CaTi2WO8(1 0 0) (C2/m), 3.5 Å thick layer
functional: HSE
electron affinity: 4.03 eV

VOF2 (vanadium oxydifluoride) (Imm2), two-dimensional structure, 3L
functional: rev-vdW-DF2
electron affinity: 6.19 eV

InGaSe2 (Imm2), two-dimensional structure, 2L
functional: rev-vdW-DF2
electron affinity: 4.72 eV

FrZnAs (P-6m2), (11-20) surface, 8.5 Å film
functional: HSE
electron affinity: 1.98 eV

BaSr2Fe2O6(1 0 1) (I4/mmm), 3.8 Å thick layer
functional: LDA
remark: not the ground state
electron affinity: 3.25 eV

InAlCl6 (C2), sheet, 2 layers
functional: rVV10
electron affinity: 4.50 eV

In3AlSb4(11-20) (P3m1), 11.3 Å thick layer
functional: HSE03
electron affinity: 3.71 eV

PbSnSTe(0 1 0) (P21/m), 6.5 Å thick layer
functional: TASK
electron affinity: 3.35 eV

rhombohedral neodymium oxyfluoride(0001), 6.5 Å thick layer
functional: GGA-PBEsol
electron affinity: 3.76 eV

MgZnSi2O6 (C2/c), (001) surface, 5.0 Å film
functional: HISS
electron affinity: 2.20 eV

CdZn4SSe4 (I-4m2), (100) surface, 4.0 Å film
functional: HSE
electron affinity: 3.14 eV

Ba3Lu2O6 (I4/mmm), (101) surface, 12.6 Å film
functional: GGA-PBEsol
electron affinity: 1.37 eV

HgZnS2(1 0 0) (Pmn21), 9.8 Å thick layer
functional: HSE
electron affinity: 4.19 eV

In2Ga2S3Se (Cm), two-dimensional structure, 2L
functional: LDA
remark: doubtful
electron affinity: 4.56 eV

Sn3PtS8 (R-3m), two-dimensional structure, layer count 1
functional: HSE06+D3
electron affinity: 4.64 eV

AlGeO3(11-20) (P-31m), 7.3 Å thick layer
functional: HSE
electron affinity: 4.25 eV

In4AlN2As3(11-20) (R3m), 5.9 Å thick layer
functional: r2SCAN+rVV10
electron affinity: 4.56 eV

Hf2PtSe3Te3, two-dimensional structure
functional: GGA-PBEsol
remark: doubtful
electron affinity: 4.39 eV

Tl2HSBr(1 0 0) (P21/m), 6.0 Å thick layer
functional: r2SCAN+rVV10+SOC
electron affinity: 2.85 eV

Cs2Ga2As2O, (110) surface slab, ca. 8 Å thick, in the ordered crystal's own setting, outermost Cs sites occupied by K
functional: TASK
electron affinity: 0.88 eV

ZnGaNO(0 1 0) (Pmc21), 16.7 Å thick layer
functional: LAK
electron affinity: 4.39 eV

MgScGa(1 1 0) (F-43m), 9.0 Å thick layer
functional: LDA
electron affinity: 3.89 eV

In2TiF6 (C2/m), (010) surface, 15.0 Å film
functional: HSE
electron affinity: 4.17 eV

Fr5Br4I(1 0 0) (Immm), 10.5 Å thick layer
functional: GGA-PBEsol
electron affinity: 1.81 eV

CaC2-type barium peroxide(1 0 0), 20.8 Å thick layer
functional: LDA
electron affinity: 2.12 eV

Ge2SnF8 (C2/m), two-dimensional structure, 3L
functional: r2SCAN+rVV10+SOC
electron affinity: 3.43 eV

Cd2HgTe3, (100) surface slab, approximately 14 Å in thickness, {11-20}-oriented in the parent hexagonal frame, sulfur in place of the outermost tellurium
functional: GGA-PBEsol
electron affinity: 4.66 eV

EuI2 (Pnma), (100) surface, 12.1 Å film
functional: GGA-PBEsol
electron affinity: 2.94 eV

SrNiF4(0 1 0) (Cmc21), 21.5 Å thick layer
functional: HISS
remark: not the ground state
electron affinity: 1.59 eV

WMo4Se10 (Cm), two-dimensional structure, 2L
functional: HSEsol
remark: doubtful
electron affinity: 3.88 eV

LaTlSSe(11-20) (R3m), 8.6 Å thick layer
functional: rMS-RPBEl
electron affinity: 2.12 eV

CsKNaP (P-3m1), (10-10) surface, 4.5 Å film
functional: r2SCAN+D3(BJ)
electron affinity: 1.38 eV